## monoclinic MoTaMg2O6 [P21/m]
r2SCAN+U results
electron band mass: 1.40 m₀

## Ti6CCl12 [P1]
r2SCAN+U results
electron band mass: 17.00 m₀

## monoclinic Nd2PrTl3Se6 [C2/m]
r2SCAN+rVV10 results
electron band mass: 0.71 m₀

## monoclinic Pb2C2O4Br2 [C2/m]
r2SCAN+rVV10 results
electron band mass: 3.10 m₀

## Ba2U2O7 [Imma]
r2SCAN+U results
electron band mass: 2.70 m₀

## tetragonal Mg3CaSiN4 [I41/a]
r2SCAN results
electron band mass: 0.37 m₀

## orthorhombic VTiO4 [Cmmm]
r2SCAN+U results
electron band mass: 1.50 m₀

## monoclinic CoAgF5 [C2/m]
r2SCAN+U results
electron band mass: 4.80 m₀

## orthorhombic ScLa3Se6 [Cmc21]
r2SCAN+rVV10 results
electron band mass: 2.10 m₀

## MnGe2O6 [C2/c]
r2SCAN+U results
electron band mass: 5.00 m₀

## trigonal InSmSrBr6 [P-31c]
r2SCAN+rVV10 results
electron band mass: 1.40 m₀

## RbKNaCl3 [P21/m]
r2SCAN+rVV10 results
electron band mass: 0.45 m₀